DFT results

* low-density a-InGaZnO4 (ρ = 5.24 g/cm³), In atom (bonded to 4 O; to 5 O without the defect; 1.73 Å from the defect) at an O vacancy holding one H (charge -1; as H on metal; the missing O was bonded to 1 In and 2 Zn; nearest metals In at 1.7 Å, Zn at 1.8 Å, Zn at 1.9 Å, Zn at 2.5 Å and Zn at 3.2 Å): r²SCAN (remark: such values missed their lab check, which had only other elements; a learned potential made the glass; metals trap two of the electrons, and in HSE06 such forms are almost never as stable as charge +1) C_Q (e²qQ/h) of ¹¹⁵In 335 MHz, quadrupole asymmetry parameter η 0.20